{"formula": "Pt₂PbSnS₃Se₅", "case": "two-dimensional structure", "xc": "PBE", "maximum zone-centre vibrational frequency of the computational cell [1/cm]": 305.7, "mixing energy relative to isostructural Sn₂Pt₂S₃Se₅ and Pb₂Pt₂S₃Se₅ sheets [meV atom⁻¹]": 2.223}
{"formula": "MgAgAs-type SnAuLu", "xc": "r2SCAN+rVV10", "maximum zone-centre vibrational frequency of the computational cell [1/cm]": 162.8}
{"formula": "GaInN₂", "sg": "P4̄m2", "xc": "PET-OMat-S (machine-learned potential)", "maximum zone-centre vibrational frequency of the computational cell [1/cm]": 588.5, "InN–GaN mixing energy (F4̄3m endmembers as reference) [meV atom⁻¹]": 46.76}
{"formula": "NaLiLa2Ti4O12", "sg": "I4/mmm", "xc": "r²SCAN", "maximum zone-centre vibrational frequency of the computational cell [1/cm]": 862.9}
{"formula": "CdFeO2", "sg": "I4122", "xc": "PET-OMat-S (machine-learned potential)", "maximum zone-centre vibrational frequency of the computational cell [1/cm]": 550.9}
{"formula": "Si₆C₃Sn₂Ge", "sg": "Cm", "xc": "r²SCAN", "maximum zone-centre vibrational frequency of the computational cell [1/cm]": 726.2, "Si₂CSn–Si₂CGe mixing energy (R3m endmembers as reference) [meV atom⁻¹]": -4.223}
{"formula": "Al₂Ga₂AsP₃", "sg": "Fmm2", "xc": "PBEsol", "maximum zone-centre vibrational frequency of the computational cell [1/cm]": 431.8, "GaAlP₂–GaAlAs₂ mixing energy (P4̄m2 endmembers as reference) [meV atom⁻¹]": 3.675}
{"formula": "rock-salt MgO", "xc": "PBE", "maximum zone-centre vibrational frequency of the computational cell [1/cm]": 534.1}
{"formula": "Ti₄La₂NaKO₁₂", "sg": "Imm2", "xc": "MACE-MPA-0 (machine-learned potential)", "maximum zone-centre vibrational frequency of the computational cell [1/cm]": 803.2, "KLaTi₂O₆–NaLaTi₂O₆ mixing energy (Amm2 endmembers as reference) [meV atom⁻¹]": 1.189}
{"formula": "In₄AsP₃", "sg": "P4̄3m", "xc": "r²SCAN", "maximum zone-centre vibrational frequency of the computational cell [1/cm]": 315.3, "InAs–InP mixing energy (F4̄3m endmembers as reference) [meV atom⁻¹]": 4.267}
{"formula": "GaIn₃Sb₄", "sg": "P4̄3m", "xc": "PBEsol", "maximum zone-centre vibrational frequency of the computational cell [1/cm]": 195.7, "InSb–GaSb mixing energy (F4̄3m endmembers as reference) [meV atom⁻¹]": 9.209}
{"formula": "Ga₂Ag₂Se₃S", "sg": "C2", "xc": "PBEsol", "maximum zone-centre vibrational frequency of the computational cell [1/cm]": 341.6, "AgGaS₂–AgGaSe₂ mixing energy (I4̄2d endmembers as reference) [meV atom⁻¹]": 1.718}
{"formula": "InNi₂ZrAl", "sg": "Cmmm", "xc": "PBEsol", "maximum zone-centre vibrational frequency of the computational cell [1/cm]": 276.5}
{"formula": "ScSn2SbTe5", "sg": "P3m1", "xc": "rVV10", "maximum zone-centre vibrational frequency of the computational cell [1/cm]": 206.2}
{"formula": "Ta₂LuYO₈", "sg": "P2", "xc": "MACE-MPA-0 (machine-learned potential)", "maximum zone-centre vibrational frequency of the computational cell [1/cm]": 783.4, "YTaO₄–LuTaO₄ mixing energy (P2/c endmembers as reference) [meV atom⁻¹]": 5.540}
{"formula": "Ni₂LuYSb₂", "sg": "P4̄m2", "xc": "PET-OMat-S (machine-learned potential)", "maximum zone-centre vibrational frequency of the computational cell [1/cm]": 205.7, "LuNiSb–YNiSb mixing energy (F4̄3m endmembers as reference) [meV atom⁻¹]": 1.777}